Calculated properties

detailed balance with unit sticking on rev-vdW-DF2 predicts that cyclo[CH(CH(CH3)2)CH2CH2CH(CH3)CH2CH2] adsorbed on Ru(10-15) (remark: this method missed its lab check on binding energies) has a log10 of the desorption rate constant in s⁻¹ (200 °C) of 3.0, a log10 of the desorption rate constant in s⁻¹ (300 °C) of 5.5 and a log10 of the desorption rate constant in s⁻¹ (400 °C) of 7.2.

detailed balance with unit sticking on RPBE//rev-vdW-DF2 gives SiHCl₃ adsorbed on Ni-terminated δ-Ni₂Si(100) (axes b < a < c) (remark: the same calculation in rev-vdW-DF2 missed its lab check on binding energies; some starts fell apart, so it may be short-lived) a log10 of the desorption rate constant in s⁻¹ (200 °C) of 10.4, a log10 of the desorption rate constant in s⁻¹ (300 °C) of 11.4 and a log10 of the desorption rate constant in s⁻¹ (400 °C) of 12.1.

detailed balance with unit sticking on r2SCAN+rVV10//rev-vdW-DF2 predicts that CH₃Cl on Al/Sc-terminated Al₃Sc(111) (remark: the same calculation in rev-vdW-DF2 missed its lab check on binding energies) has a log10 of the desorption rate constant in s⁻¹ (200 °C) of 8.8, a log10 of the desorption rate constant in s⁻¹ (300 °C) of 9.8 and a log10 of the desorption rate constant in s⁻¹ (400 °C) of 10.4.

detailed balance with unit sticking on RPBE//rev-vdW-DF2 gives CH₃ adsorbed on the Cu(111) surface (remark: the same calculation in rev-vdW-DF2 missed its lab check on binding energies) a log10 of the desorption rate constant in s⁻¹ (200 °C) of 5.9, a log10 of the desorption rate constant in s⁻¹ (300 °C) of 7.7 and a log10 of the desorption rate constant in s⁻¹ (400 °C) of 8.9.

detailed balance with unit sticking on optB88-vdW//rev-vdW-DF2 predicts that MoO2Cl2 adsorbed on Si-terminated tetragonal MoSi2(112) (remark: the same calculation in rev-vdW-DF2 missed its lab check on binding energies; some starts fell apart, so it may be short-lived) has a log10 of the desorption rate constant in s⁻¹ (200 °C) of -13.2, a log10 of the desorption rate constant in s⁻¹ (300 °C) of -7.8 and a log10 of the desorption rate constant in s⁻¹ (400 °C) of -4.0.

detailed balance with unit sticking on rev-vdW-DF2 gives MoH2Cp2 adsorbed on Mo(111) (remark: this method missed its lab check on binding energies; some starts fell apart, so it may be short-lived) a log10 of the desorption rate constant in s⁻¹ (200 °C) of -22.4, a log10 of the desorption rate constant in s⁻¹ (300 °C) of -15.4 and a log10 of the desorption rate constant in s⁻¹ (400 °C) of -10.4.

detailed balance with unit sticking on rev-vdW-DF2 gives atomic I adsorbed on Si-terminated C54-TiSi2(111) (remark: this method missed its lab check on binding energies) a log10 of the desorption rate constant in s⁻¹ (200 °C) of -11.9, a log10 of the desorption rate constant in s⁻¹ (300 °C) of -7.5 and a log10 of the desorption rate constant in s⁻¹ (400 °C) of -4.3.

detailed balance with unit sticking on optB88-vdW//rev-vdW-DF2 gives atomic I adsorbed on Al-terminated γ-TiAl(110) (remark: the same calculation in rev-vdW-DF2 missed its lab check on binding energies) a log10 of the desorption rate constant in s⁻¹ (200 °C) of -13.5, a log10 of the desorption rate constant in s⁻¹ (300 °C) of -8.7 and a log10 of the desorption rate constant in s⁻¹ (400 °C) of -5.4.

detailed balance with unit sticking on optB88-vdW//rev-vdW-DF2 predicts that CO on Co/Si-terminated CoSi₂(110) (remark: the same calculation in rev-vdW-DF2 missed its lab check on binding energies) has a log10 of the desorption rate constant in s⁻¹ (200 °C) of -1.7, a log10 of the desorption rate constant in s⁻¹ (300 °C) of 1.3 and a log10 of the desorption rate constant in s⁻¹ (400 °C) of 3.4.

detailed balance with unit sticking on r2SCAN+rVV10//rev-vdW-DF2 gives iPr-dad adsorbed on Ni/Si-terminated NiSi(111) (iPr-dad: 1,4-diisopropyl-1,4-diazabutadiene) (remark: the same calculation in rev-vdW-DF2 missed its lab check on binding energies; the surface itself rearranges) a log10 of the desorption rate constant in s⁻¹ (200 °C) of -21.3, a log10 of the desorption rate constant in s⁻¹ (300 °C) of -14.0 and a log10 of the desorption rate constant in s⁻¹ (400 °C) of -8.9.

detailed balance with unit sticking on rev-vdW-DF2 gives SiH₃N(CH₃)₂(ads) on NbSi₂(101̄2) with Si termination (remark: this method missed its lab check on binding energies; some starts fell apart, so it may be short-lived) a log10 of the desorption rate constant in s⁻¹ (200 °C) of 1.3, a log10 of the desorption rate constant in s⁻¹ (300 °C) of 4.4 and a log10 of the desorption rate constant in s⁻¹ (400 °C) of 6.5.

detailed balance with unit sticking on r2SCAN+rVV10//rev-vdW-DF2 gives CO on Al/Ir-terminated IrAl(110) (remark: the same calculation in rev-vdW-DF2 missed its lab check on binding energies) a log10 of the desorption rate constant in s⁻¹ (200 °C) of -9.0, a log10 of the desorption rate constant in s⁻¹ (300 °C) of -4.7 and a log10 of the desorption rate constant in s⁻¹ (400 °C) of -1.7.